DFT results

Compound & Functional & Remark & ΔE$_{seg}$ (reference: same defect in bulk NiSi$_2$, negative = segregation favored) [eV] \\
\hline
diffusion of the pair of substitutional Mo and a vacancy on Si sites along the Σ11 (113)[1-10] symmetric tilt grain boundary in fluorite NiSi2 & RPBE & not checked against measurements; not relaxed in its magnetic state & -0.38 \\